Computed values

* ZrCl4 on chlorinated m-HfO2(-111) with 2.3 on-top and 6.9 bridge-bonded Cl per nm², coverage 0.76 per nm², intact: r2SCAN+rVV10 shortest bond from adsorbate Zr to surface Cl 2.84 Å, largest change in Zr-Cl bond length on adsorption 0.040 Å